DFT results

| formula | symmetry | system | theory | remark | result |
|---|---|---|---|---|---|
| amorphous Ta2O5 with 4.7 OH/nm² | - | reaction Ru(EtCp)2 → Ru(EtCp)* + EtCp* (Ru(EtCp)2 = bis(ethylcyclopentadienyl)ruthenium), 1.27 nm² supercell | rev-vdW-DF2//r2SCAN+rVV10 | not checked against measurements; one patch of a glass that a learned potential made; the slab has a lower form | reaction energy before product desorption, relative to the separated reactants 1.36 eV |
| amorphous In-Ga-Zn oxide (In:Ga:Zn = 2:1:2) | - | O atom (bonded to 3 In and 1 Zn; 2.61 Å from the defect) at interstitial H (charge -1; as H on metal; nearest metals Zn at 1.7 Å, Zn at 1.7 Å, In at 2.7 Å, In at 3.2 Å and Zn at 3.4 Å) | r²SCAN | such values missed their lab check; a learned potential made the glass; usually not the lowest form at this charge | C_Q (e²qQ/h) of ¹⁷O -2.24 MHz; EFG asymmetry parameter η 0.26 |
| amorphous InGaZnO4 generated with a cooling rate of 270 K/ps | - | O atom (bonded to 3 Ga and 1 Zn; to 3 Ga without the defect; 3.79 Å from the defect) at an O vacancy (charge 0; the missing O was bonded to 1 In, 2 Ga and 1 Zn; nearest metals In at 1.2 Å, Ga at 1.7 Å, Ga at 2.3 Å, Zn at 2.6 Å and In at 3.6 Å) | LAK on r2SCAN geometries | such values missed their lab check; a learned potential made the glass | C_Q (e²qQ/h) of ¹⁷O -3.90 MHz |
| amorphous HfO2 with 6.7 OH groups/nm² | - | Al atom (bonded to O and 2 C, and to O of the surface) of intact adsorbed AlMe2(OiPr), adsorbed at a surface density of 0.84 × 10¹⁴ per cm² | PBEsol ΔSCF on r2SCAN+rVV10 geometries | its lab check passed, but had no case like this; one small patch, and a learned potential made the glass; its calibration, in a metal, may not carry over | Al 2p3/2 XPS binding energy referred to the vacuum level of the surface before adsorption and calibrated to a single measured peak 77.30 eV |
| bare Cu(111) | - | reaction Ru(dmbd)(CO)3 → Ru(dmbd)(CO)2* + CO* (Ru(dmbd)(CO)3 = tricarbonyl(2,3-dimethylbutadiene)ruthenium) at a full inhibitor layer of acetic acid (bound by AcOH → C2H3O2* + ½ H2; 6.7 per nm²), less one molecule per cell,, 1.48 nm² cell, gas at 10 Pa | transition-state theory on r2SCAN+rVV10 | not checked against measurements; a higher saddle may lie on the way; a product has no bond to the surface, and might desorb; a surface atom is drawn up, over an unknown barrier; an unconfirmed saddle; the product can fall back, so it assumes a further step that takes 1 s; with estimated vibrations | lg(r_net / s⁻¹) per site, competing pathways excluded, T = 150 °C -27.4; lg(r_net / s⁻¹) per site, competing pathways excluded, T = 250 °C -23.0; lg(r_net / s⁻¹) per site, competing pathways excluded, T = 350 °C -21.5 |
| an extra La atom in organosilicate glass (SiCOH) with one methyl group to three Si | - | charge +1, Fermi level at mid-gap, mean over cells' lowest sites | PBEsol on r2SCAN geometries | not checked against measurements; the glass is a bond-switching model | formation energy in the La-rich limit (bulk La reference) -1.09 eV; solution energy relative to a free La atom -5.83 eV |
| the gas-phase reaction SiMe3Cl + HF → SiMe2FCl + CH4 | - | - | ωB97M-V//PBE0-D3(BJ) | - | reaction enthalpy ΔH_r at T = 298 K -144.9 kJ mol⁻¹; reaction free energy at 298 K and 1 bar -146 kJ mol⁻¹; reaction free energy at 500 K and 1 bar -147 kJ mol⁻¹; reaction free energy at 700 K and 1 bar -146 kJ mol⁻¹ |
| perovskite SrTiO3 with 1 Ti replaced by Ce in a supercell of 8 formula units | - | stress-free, space group R3 | DD-PBE0 on r2SCAN+rVV10 geometries | not checked against measurements | theoretical electronic band gap 4.1 eV |
| GaMgLa | No. 189 | relaxed using the r2SCAN functional | PBEsol + Boltzmann transport with a constant relaxation time | the same calculation in r2SCAN missed its lab check on Hall coefficients for a constant mean free path; so anisotropic that a polycrystal's value can lie far from the mean | ordinary low-field Hall coefficient R_H for B ∥ a at 295 K (negative for electrons) -49.7 ×10⁻¹⁰ m³/C; low-field ordinary Hall coefficient R_H at 295 K for B ∥ c 82.9 ×10⁻¹⁰ m³/C; ordinary ⟨R_H⟩ (295 K, B → 0, orientation average) -5.51 ×10⁻¹⁰ m³/C |
| CH3NH adsorbed on Al-terminated γ-TiAl(110) | - | - | r2SCAN+rVV10//rev-vdW-DF2 | the same calculation in rev-vdW-DF2 missed its lab check; the slab's lower magnetic state isn't used | ΔE_form with CH4, NH3 and H2 gases as the energy reference 0.03 eV |
| otherwise clean Si(001)-2×1, with its top layer of Ge | - | reaction AsH* → As* + H* (decomposition of an adsorbed fragment; the group's H moves to a surface Ge atom that is two bonds from its site) bridging the two atoms of one dimer (Ge and Ge), 2.36 nm² supercell | RPBE//r2SCAN+rVV10 | r2SCAN+rVV10 missed its lab check on barriers | E_a 1.14 eV; activation energy of the backward reaction 0.91 eV |
| ZnO:S (wurtzite, 2.08% of anion sites substituted) | - | σ = 0, Zn48O47S supercell | r²SCAN | not checked against measurements | a-axis lattice constant 3.246 angstrom; unit-cell edge c 5.233 angstrom |